Calculated properties

W_Al at the Σ3 (112)[11̄0] STGB in CsCl-type RuAl, one solute per 0.87 nm² of GB, occupying the Al site that is most compressed / r2SCAN (remark: not checked against measurements; the host has moments that may be an artifact) / segregation energy from a substitutional site in bulk RuAl (negative if bound): 0.12 eV